{"compound": "Mn2Ga2Se5 (manganese gallium selenide)", "system": "2D sheet", "method": "BEEF-vdW", "remark": "not the ground state", "density of states within about 0.2 eV of the Fermi level [states/eV per atom]": 0.205, "largest spin moment on one atom [μB]": 4.291}
{"compound": "Mn2SSe2", "system": "2D sheet, two layers, parallel, Se over S", "method": "SOGGA", "density of states within about 0.2 eV of the Fermi level [states/eV per atom]": 0.449, "spin polarisation near the Fermi level [%]": 29.45, "largest spin moment on one atom [μB]": 3.735}
{"compound": "PbZnSe2 (lead zinc selenide)", "system": "2D sheet, two layers, turned 180°, Se over a hollow", "method": "mBEEF", "density of states within about 0.2 eV of the Fermi level [states/eV per atom]": 0.418}
{"compound": "Ni3GeTe2", "system": "2D sheet, two layers, parallel, Te over Te", "method": "DFT-LDA", "density of states within about 0.2 eV of the Fermi level [states/eV per atom]": 0.567, "binding energy of the two layers [J/m²]": 0.225}
{"compound": "Ni3GaTe2", "system": "sheet", "method": "HISS", "density of states within about 0.2 eV of the Fermi level [states/eV per atom]": 0.368}
{"compound": "TaNbCSe2", "system": "2D sheet", "method": "rev-vdW-DF2", "remark": "doubtful", "density of states within about 0.2 eV of the Fermi level [states/eV per atom]": 0.230}
{"compound": "SnZnS2", "system": "sheet, two layers, parallel, S over a hollow", "method": "TASK", "density of states within about 0.2 eV of the Fermi level [states/eV per atom]": 0.217}
{"compound": "Ni2SnTe2 (nickel tin telluride)", "system": "2D sheet", "method": "TM", "density of states within about 0.2 eV of the Fermi level [states/eV per atom]": 0.524}
{"compound": "SnAsSe3", "system": "sheet, two layers, turned 180°, Se over a deeper Se", "method": "HSE06+D3(BJ)", "density of states within about 0.2 eV of the Fermi level [states/eV per atom]": 0.426}
{"compound": "SnGeTe2", "system": "sheet, two layers, parallel, Sn over a deeper Te", "method": "rSCAN", "density of states within about 0.2 eV of the Fermi level [states/eV per atom]": 0.197}
{"compound": "HfBiTe", "system": "sheet", "method": "N12-SX", "density of states within about 0.2 eV of the Fermi level [states/eV per atom]": 0.359}
{"compound": "In2O (indium oxide)", "system": "2D sheet, two layers, turned 180°, In over In", "method": "rev-vdW-DF2", "density of states within about 0.2 eV of the Fermi level [states/eV per atom]": 0.122}
{"compound": "InSb2Te4", "system": "2D sheet, two layers, turned 180°, Te over a deeper Te", "method": "optPBE-vdW", "remark": "doubtful", "density of states within about 0.2 eV of the Fermi level [states/eV per atom]": 0.546}
{"compound": "Ta2CSeTe", "system": "sheet, two layers, parallel, Te over C", "method": "r2SCAN+D3(BJ)", "density of states within about 0.2 eV of the Fermi level [states/eV per atom]": 0.187, "binding energy of the two layers [J/m²]": 0.492}
{"compound": "InSb2Se", "system": "2D sheet", "method": "HSE06+D3(BJ)", "density of states within about 0.2 eV of the Fermi level [states/eV per atom]": 0.532}
{"compound": "ErHCl", "system": "2D sheet", "method": "MS1", "density of states within about 0.2 eV of the Fermi level [states/eV per atom]": 2.186, "spin polarisation near the Fermi level [%]": -96.10, "largest spin moment on one atom [μB]": 2.675}